Simulation summary

r²SCAN+rVV10 run on Sn₂Si₅ (space group C2/m) finished: average volume per atom = 24 Å^3/atom
r²SCAN run on Zr6CoSe2 (space group P31m), neutral Zr vacancy (14-fold site), 27-atom cell finished: largest host-atom relaxation distance = 0.161 Å
r²SCAN+SOC run on Hf₂TiInC (space group P2/m), Hf-site Sc (Sc_Hf), 1/12 substitution (remark: doubtful: it includes the strain energy of another functional's geometry) finished: ΔE_sub = -0.5 eV
r²SCAN run on InTaO₄ (space group Pnc2) finished: calculated largest eigenvalue gap in the neighborhood of the Fermi level = 4.046 eV, calculated HOMO-LUMO energy gap ΔEHL = 4.046 eV
r²SCAN run on ordered In₀.₆Al₀.₄As₀.₂Sb₀.₈ (space group Imm2) finished: a-axis length = 4.452 Å, b = 4.469 Å, cell length c = 31.52 Å
rev-vdW-DF2 run on SrNiAl2 (space group Cmcm), Tl substituting for Al, 1 in 16 finished: electronic density of states near the Fermi level (within about 0.4 eV) = 0.513 states/eV per atom
HISS run on Cs2TeI4 (space group I4/mmm), (101) surface, 19.3 Å film finished: calculated minimum direct energy gap = 2.891 eV
MS1 run on delta′-SrSiO₃ (space group P2₁/c), Si-site Ga (Ga_Si) (site 1 of 2), 1/8 substitution finished: calculated largest eigenvalue gap in the neighborhood of the Fermi level = 4.451 eV, calculated HOMO-LUMO energy gap ΔEHL = 0.648 eV
r²SCAN run on CaYRhGa(010) surface (space group Amm2), 6.0 Å thick layer finished: work function φ = 3.4 eV
HLE16 run on Zn₂PbMnO₆ (space group R3) (remark: doubtful) finished: hole effective mass mh* harmonically averaged over directions = 3.986 m_0
GGA-PBEsol run on TiPd₈ (space group I4/mmm) finished: lowest zone-center optical phonon frequency (negative if imaginary) = 119.9 cm^-1
r²SCAN+SOC run on TaNbSn4 (space group I4/mcm) finished: electronic density of states near the Fermi level (within about 0.4 eV) = 0.521 states/eV per atom
HSE run on ordered Ge₀.₇₅Si₀.₂₅(010) surface (space group Pmm2), 13.0 Å slab, dangling bonds saturated with H finished: film thickness t between the outermost non-hydrogen atom centers = 10.54 Å, closest contact distance among atoms other than hydrogen = 2.370 Å
PET-MAD-S 1.6 (machine-learned potential) run on ZrTiMoIr (space group F4̄3m), neutral antisite Mo on the Ir sublattice (Mo_Ir), 32-atom host supercell, chemical potentials taken from the elemental phases finished: formation energy E_f = 2.6 eV
r²SCAN+rVV10 run on Ge₂SnF₈ (space group C2/m), 2D sheet, layer count 3 finished: mean NN distance = 1.929 Å, separation of the outermost nuclei along the surface normal = 12.70 Å, average layer spacing d_avg = 4.978 Å
r²SCAN run on AgInBi(110) surface (space group F4̄3m), 7.2 Å thick layer finished: work function φ = 4.4 eV